DFT results

glassy InGaZnO4, Zn atom (bonded to 4 O; 3.55 Å from the defect) at an O vacancy holding one H (charge +1; as H on metal; the missing O was bonded to 1 Ga and 2 Zn; nearest metals Zn at 1.8 Å, Zn at 2.6 Å, Ga at 3.5 Å, Zn at 3.6 Å and Zn at 3.6 Å); HSE06 on r2SCAN geometries (remark: such values missed their lab check; a learned potential made the glass; includes a lasting rearrangement of the glass); ⁶⁷Zn quadrupolar coupling constant C_Q: 37.2 MHz